Within LDA, TiCa2GeO6 (Fm-3m, cubic) is found to have a conduction-band effective mass of 1.27 mₑ.
potassium fluoroselenite (KSeO2F) (P21/m, monoclinic) (ε_[100] = +1.6%, uniaxial) was studied in PBEsol, where its calculated bandgap equals 3.32 eV.